Computed values

Ir(111)-(2×2) with 0.25 ML of O in fcc sites, N atom (bonded to N and O) of intact adsorbed N2O, surface concentration Γ = 0.98 nm⁻² by PBEsol ΔSCF on r2SCAN+rVV10 geometries (remark: not checked against measurements; at best metastable, as a reacted form is lower) → core-level N 1s binding-energy shift (relative to N bonded to N and O in gaseous N2O, after adding the adsorbate-free surface's work function) -3.79 eV
SiH<sub>2</sub> adsorbed on the α-cristobalite SiO<sub>2</sub> (101) surface with 2.4 OSiMe3 nm⁻² and 2.4 OH nm⁻², not dissociated, surface concentration 0.61E14 cm-2 by r2SCAN+rVV10 (remark: distant slab atoms move, so it may depend on the cell's size; one of several forms of this termination; at best metastable, as a reacted form is lower in r2SCAN+rVV10) → shortest bond length between an Si atom of the adsorbate and an O atom of the surface 2.00 Å, largest change in silicon-hydrogen bond length on adsorption -0.018 Å
dissociative ionization of gaseous RuOCl<sub>4</sub> into RuOCl<sub>3</sub> + Cl⁺ + 2 e⁻ by electron impact by CCSD(T)//ωB97X-D3(BJ) (remark: not checked against measurements; some of this molecule's thresholds have a large triples correction) → thermodynamic threshold energy at 0 K 14.54 eV
dissociation of adsorbed CCO into adsorbed C2 and O on W(110) by harmonic transition-state theory on rev-vdW-DF2 (remark: this method missed its lab check on barriers) → decadic logarithm of the forward rate coefficient in s⁻¹ at 200 °C 6.6, decadic logarithm of the forward rate coefficient in s⁻¹ at 300 °C 7.6, decadic logarithm of the forward rate coefficient in s⁻¹ at 400 °C 8.4, log10 of the backward rate constant in site⁻¹ s⁻¹ at 300 °C and unit coverages -12.1
aqueous conversion of [Sb(C6H4O2)(OH)(H2O)] (seesaw, singlet, ligand bound by 2 phenolic O) to [Sb(C6H4O2)(OH)] (trigonal pyramidal, singlet, ligand bound by 2 phenolic O), balanced by liquid water; ligand, in any protonation state: catecholate by ωB97M-V/SMD//B3LYP-D4 with no outer waters (remark: not checked against measurements) → standard Gibbs free energy change at 25 °C -4.5 kJ/mol
HfO<sub>2</sub>(-111) (monoclinic, hydroxylated, terminal OH 2.3/nm², bridging OH 2.3/nm²), band of the bend of OH bonded to Hf (the higher in wavenumber of 2 such; one mode per cell) at the reacting site after the step O-H* + HfI4 → O-HfI3* + HI, 1.3 nm² supercell by PBEsol (remark: not checked against measurements; the product may have lower forms) → absolute IR intensity A per cell (E-field perpendicular to the surface) 1.1 km/mol
copper (Cu), vacancy-mediated gallium diffusion on the copper sublattice, path: the lowest for long-range travel by PBEsol → activation energy for migration 0.84 eV
HF-assisted oxidation by H<sub>2</sub>O<sub>2</sub> in water of the Ge-Si bond in a Ge(SiH<sub>3</sub>)(OH)<sub>2</sub>-SiH<sub>3</sub> cluster representing SiGe, 1 mol dm⁻³ preassociated etchant, 3 further water molecules treated explicitly, oxidation in more than one elementary step by LC-ωPBE-D3(BJ)/SMD//B3LYP-D4 (remark: this method missed its lab check) → Gibbs energy of the third intermediate relative to the separated reactants (with the bond broken and nothing in its place, 25 °C) 27.7 kJ/mol, Gibbs energy of the fourth intermediate relative to the separated reactants (with the bond broken and nothing in its place, 25 °C) 35.3 kJ/mol, Gibbs energy of the fifth transition state relative to the separated reactants (Ge-O forms and O-O breaks, 25 °C) 96.3 kJ/mol, Gibbs free energy change from the separated reactants to the product complex at 25 °C -444.3 kJ/mol
amorphous Al2O3 with 7.2 OH per nm², reaction C5HF6O2* + H2 → Hhfac + H* at a full inhibitor layer of hexafluoroacetylacetone (enol) (bound by Hhfac + OH* → C5HO2F6* + H2O; 2.7 per nm²), 1.11 nm² cell, gas at 10 Pa by transition-state theory on optB88-vdW//r2SCAN+rVV10 (remark: r2SCAN+rVV10 missed its lab check on layers' densities and losses; one patch of a glass that a learned potential made; the loss may only thin the layer; the slab has a lower form) → log10 of the net turnover frequency in s⁻¹ at 150 °C, neglecting competing reactions -21.6, log10 of the net turnover frequency in s⁻¹ at 250 °C, neglecting competing reactions -15.9, log10 of the net turnover frequency in s⁻¹ at 350 °C, neglecting competing reactions -12.4, log10 of the net turnover frequency in s⁻¹ at 450 °C, neglecting competing reactions -10.1
bilayer of WSSe (Se-W-S from the bottom) on MoSe2 sliding from AbA BaB to AbA CbC stacking, sites labeled bottom to top, uppercase for anions and lowercase for cations, strained to the same lattice parameter by rev-vdW-DF2 (remark: not checked against measurements; sensitive to the choice of valence shells) → interlayer binding energy for AbA BaB stacking 23.02 meV/Å², energy barrier along the sliding pathway from the AbA BaB-stacked structure 30.30 meV per unit cell, area-normalised barrier to interlayer sliding from AbA BaB stacking 3.289 meV/Å², sliding energy barrier from AbA CbC stacking 2.77 meV per unit cell, maximum interlayer shear traction on sliding away from AbA BaB stacking 665 MPa
β-Si3N4(0001) with 6.0 NH2 and 6.0 NH per nm², etch step (*N)ZrF3 + H2O(g) → *NH + ZrF3(OH)(g) (H2O breaking the last Zr-N back bond; once the site has reacted with 2 HF; Zr in place of the reacting Si atom; the site also has a dative bond to *NH2), 1.50 nm² cell by transition-state theory on r2SCAN+rVV10 (remark: this method missed its lab check on barriers; the products lie above the transition state) → log₁₀ of the barrier-crossing rate (s⁻¹ per free site) from the gas phase at 25 °C and 1 Torr 1.4, log₁₀ of the barrier-crossing rate (s⁻¹ per free site) from the gas phase at 250 °C and 1 Torr 1.3, log₁₀ of the barrier-crossing rate (s⁻¹ per free site) from the gas phase at 600 °C and 1 Torr 1.3, log10 k (k in s⁻¹, reaction from the adsorbed state, 25 °C) 3.4, log10 k (k in s⁻¹, reaction from the adsorbed state, 250 °C) 7.3, log10 k (k in s⁻¹, reaction from the adsorbed state, 600 °C) 9.3
amorphous InGaZnO4 of low density (4.75 g/cm³), O atom (of those within 4 Å) whose 1s level changes most at an O vacancy (charge +2) by r2SCAN (remark: such values missed their lab check; a learned potential made the glass; some sites aren't minima in HSE06; some sites include a lasting rearrangement of the glass) → mean magnitude of the ¹⁷O quadrupolar coupling constant C_Q over 31 sites 4.56 MHz, minimum magnitude of the ¹⁷O quadrupolar coupling constant C_Q over 31 sites 1.59 MHz, ¹⁷O NMR quadrupolar coupling magnitude abs(C_Q), highest of 31 sites 6.73 MHz, SD (1σ) of abs(C_Q) for ¹⁷O over 31 sites 1.57 MHz, site-averaged magnitude of C_Q for ¹⁷O coordinated to 2 Ga and 1 Zn (3 sites) 4.97 MHz, site-averaged magnitude of C_Q for ¹⁷O coordinated to 2 In and 1 Ga (4 sites) 5.12 MHz
amorphous oxide of In and Zn in the atomic ratio 1:3, Zn atom (bonded to 4 O; 2.47 Å from the defect) at interstitial H (charge -1; as a hydroxyl; nearest metals In at 2.4 Å, Zn at 2.5 Å, Zn at 2.6 Å, Zn at 2.8 Å and Zn at 2.9 Å) by HSE06 on r2SCAN geometries (remark: such values missed their lab check; a learned potential made the glass; it may ionize in a larger cell; metals trap two of the electrons, and in HSE06 such forms are almost never as stable as charge +1; includes a lasting rearrangement of the glass) → ⁶⁷Zn C_Q -22.2 MHz
Si(110) with adsorbed H covering the rest of the surface, band of the bend of SiH bonded to Ge and two Si (mixed with the bend of SiH bonded to three Si; 2 modes per cell) at the reacting site after the step SiH2Cl2(g) → SiHCl2* + H* (at two bonded surface atoms (bare Ge and bare Ge)), 1.3 nm² supercell by r2SCAN+rVV10 (remark: the product may have lower forms) → relative contribution of the named vibration to the band 65 %
Cr adatom on a free-standing 1H-MoTe<sub>2</sub> monolayer with a V_Te2 column vacancy (top and bottom Te of the same column missing) by r2SCAN+rVV10 (remark: this method missed its lab check) → E<sub>ads</sub> at the most favorable site, referenced to the isolated atom, positive for binding 2.52 eV, saddle-point energy for passing through, measured from the free-atom limit -1.67 eV, most favourable site energy per Cr atom relative to bulk Cr 1.23 eV, energy relative to bulk Cr at the transition state for passing through 2.08 eV, energy relative to an adatom on the pristine sheet at its deepest site -1.39 eV, energy of the penetration transition state referenced to the adatom on the pristine sheet -0.54 eV
bare, unpassivated (110) RuAl, surface Ru atom (bonded to 6 Al and 4 Ru, and to C and Al of the adsorbate; 0.2 Å above the adsorbate-free surface's top heavy atom) beside reacted AlHMe2 (split into C2H6Al (on Ru) and H (on Ru)), surface concentration Γ = 1.00 nm⁻² by r2SCAN ΔSCF on r2SCAN+rVV10 geometries (remark: its lab check passed, but had no case like this; other products may be lower) → Ru 3d5/2 binding energy shift relative to the substrate peak 0.28 eV, initial-state Ru 3d5/2 chemical shift referenced to the substrate signal 0.26 eV, ΔBE_final(Ru 3d5/2) vs. substrate peak 0.02 eV
gas-phase dissociation ZnCl2(AsH3)⁻ → ZnCl(AsH3)⁻ (as loosely held pieces) + Cl by ωB97M-V//ωB97X-D3(BJ) (remark: not checked against measurements) → dissociation energy D_0 3.26 eV
the reaction MoO(PhEt)* → Mo(PhEt)* + O* on Mo(321), PhEt: ethylbenzene by harmonic transition-state theory on RPBE//rev-vdW-DF2 → decadic logarithm of the forward rate coefficient in s⁻¹ at 200 °C 3.0, decadic logarithm of the forward rate coefficient in s⁻¹ at 300 °C 4.7, decadic logarithm of the forward rate coefficient in s⁻¹ at 400 °C 5.9, log10 of the backward rate constant in site⁻¹ s⁻¹ at 300 °C and unit coverages 5.6
dissociative ionization of gaseous InH<sub>2</sub>I into InH<sub>2</sub> + I⁺ + 2 e⁻ by electron impact by CCSD(T)//ωB97X-D3(BJ) (remark: not checked against measurements) → thermodynamic threshold energy at 0 K 13.28 eV
surface-bound MoO<sub>2</sub>I<sub>2</sub> on (10-11)-oriented hexagonal MoSi<sub>2</sub> with silicon termination by rev-vdW-DF2 (remark: this method missed its lab check on binding energies) → harmonic ΔG<sub>ads</sub> at 200 °C, 10 Pa -2.13 eV, harmonic ΔG<sub>ads</sub> at 300 °C, 10 Pa -1.83 eV, harmonic ΔG<sub>ads</sub> at 400 °C, 10 Pa -1.53 eV
oxidative addition reaction RhCl(CO)<sub>2</sub> + SiH<sub>2</sub>Cl<sub>2</sub> → Rh(SiH<sub>2</sub>Cl)Cl<sub>2</sub>(CO)<sub>2</sub> in the gas phase by ωB97M-V//ωB97X-D3(BJ) (remark: this method missed its lab check on transition metals' reaction enthalpies) → molar reaction enthalpy Δ<sub>r</sub>H at T = 298 K -39.2 kJ/mol, Δ<sub>r</sub>G(100 °C, 1 bar) 25.9 kJ/mol, Δ<sub>r</sub>G(200 °C, 1 bar) 43.9 kJ/mol, Δ<sub>r</sub>G(300 °C, 1 bar) 61.8 kJ/mol, Δ<sub>r</sub>G(400 °C, 1 bar) 79.5 kJ/mol
H<sub>2</sub>O* on O-precovered Ru(0001), 7.9 O nm⁻², 1.02 nm² surface supercell by rev-vdW-DF2 → sum of net atomic Bader charges over the adsorbate 0.10 e, change in surface work function after adsorption -0.57 eV, ω<sub>max</sub> of the adsorbate (harmonic) 3613 cm^-1
amorphous In-Ga-Zn oxide (In:Ga:Zn = 1:3:6), Zn atom (bonded to 4 O; 2.43 Å from the defect) at interstitial H (charge -1; as a hydroxyl; nearest metals Zn at 2.4 Å, Zn at 2.4 Å, Zn at 2.6 Å, Ga at 2.7 Å and Ga at 2.8 Å) by r2SCAN (remark: not checked against measurements; a learned potential made the glass; metals trap two of the electrons, and in HSE06 such forms are almost never as stable as charge +1; includes a lasting rearrangement of the glass; without the cell's charged background, about 0.2 eV higher per unit of positive charge; with the core hole its sign may differ) → Zn 1s BE shift (initial state only) vs. mean Zn BE of the defect-free film 0.07 eV, ΔE<sub>B</sub>(Zn 1s, initial state) with respect to the same site in the defect-free cell -0.07 eV
Zr3Te (I-4), r2SCAN structure by r2SCAN + SOC + Boltzmann transport with a constant relaxation time (remark: the same calculation in r2SCAN missed its lab check on Hall coefficients for a constant mean free path) → ordinary R<sub>H</sub> at 295 K (H ∥ a, low-field limit, negative if electron-like) -2.40 ×10⁻¹⁰ m³/C, R<sub>H</sub> (ordinary, B → 0, B ∥ c, T = 295 K, negative if electron-like) 10.4 ×10⁻¹⁰ m³/C, directionally averaged low-field Hall coefficient R<sub>0</sub> at T = 295 K 1.88 ×10⁻¹⁰ m³/C
CaF2-type nickel disilicide, nitrogen dopant on a silicon site by PBEsol (remark: not checked against measurements) → V<sub>rel</sub> -8.0 Å^3, formation energy sensitivity to equibiaxial tensile strain in the (001) plane, ∂E<sub>form</sub>/∂ε 46 meV/%, strain derivative of the defect formation energy under uniaxial tension along [100] 13 meV/%
gaseous Sb(CF3)2⁻, singlet, anion of: bis(trifluoromethyl)antimony by ωB97X-D3(BJ) → center–ligand internuclear distance R(Sb–C) 2.208 Å, C–Sb–C valence angle 91 deg
HfO<sub>2</sub> (amorphous) contacted on both sides by TiN(001), N atom (bonded to 5 Ti at 2.05 to 2.14 Å; in the electrode's outer plane) in a stack by r2SCAN (remark: one small model of the interface; the stack has a lower, rebuilt form) → N Bader charge (ground state) -1.70 e
bare, unpassivated (110) NiAl, surface Ni atom (bonded to 6 Al and 4 Ni, and to Mo of the adsorbate; 0.2 Å below the adsorbate-free surface's top heavy atom) beside reacted MoOCl4 (split into Cl3MoO (on Al and Ni) and Cl (on Al and Ni)), surface concentration Γ = 1.08 nm⁻² by r2SCAN on r2SCAN+rVV10 geometries (remark: other products may be lower) → Ni Bader charge (ground state) -1.86 e, final-state Bader charge of Ni, including the core-hole charge -1.19 e
freestanding ZrO<sub>2</sub> membrane with (111) faces and 5 cation layers, derived from the polar oIII polymorph (Pca2_1), polar c axis, 1×2 supercell, 1 F⁻ adsorbed on the positive surface and as many O replaced by F on the negative surface per 92 Å² cell by one-shot HSE06 on r2SCAN+rVV10 orbitals and geometries (remark: not checked against measurements) → bulk energy of the parent phase with respect to monoclinic P21/c bulk 62.4 meV per cation, change in ionization potential relative to the bare film (from the bulk VBM, averaged over both surfaces) -0.03 eV
dissociation step *CCN → *CN + *C on the Si-terminated (111) facet of CoSi<sub>2</sub> by harmonic transition-state theory on RPBE//rev-vdW-DF2 (remark: the surface itself rearranges) → log10 of the backward rate constant in site⁻¹ s⁻¹ at 300 °C and unit coverages 8.9
N occupying the oxygen site in amorphous 10:1:1 In-Ga-Zn oxide, first shell of the O site before the defect is introduced: Ga at 1.83 Å, Zn at 1.94 Å, In at 2.13 Å by r2SCAN (remark: a learned potential made the glass; not checked against measurements, and a related check on crystals missed; one site in one model; may include the glass's own relaxation) → transition level ε(+/-) measured from the VBM 1.21 eV
transition state of the gas-phase reaction MoOF4 + B(OH)(OSiH3)2 → Mo(OB(OSiH3)2)(OH)F4, singlet path; second reactant: a molecular model of boron's hydroxyl; surface modeled: silica by ωB97X-V → imag. freq. (abs. value) 1261 cm^-1, Σq_Hirshfeld (atoms of reactant 1) 0.04 e